First-principles data

r2SCAN run on Mo-Al compound Mo3Al (space group Pm-3n, #223), structure type Cr3Si, shear plane (001), shear direction [110], other σ_ij = 0 finished: minimum acoustic wave modulus ρv_min² (28% shear strain) = 23.0 GPa
r2SCAN run on trinickel silicide (space group Pm-3m, #221), AuCu₃-type structure, shear strain on (111) in [11-2], with all other stresses allowed to relax (remark: past the first instability in r2SCAN) finished: minimum acoustic wave modulus ρv_min² (7% shear strain) = 60.8 GPa, minimum acoustic wave modulus ρv_min² (14% shear strain) = 14.7 GPa
r2SCAN run on SiC (space group P63mc), 6H polytype, in tension along [10-10], other stresses relaxed finished: stiffness of the softest long-wavelength acoustic mode at a tensile strain of 15% = 97.3 GPa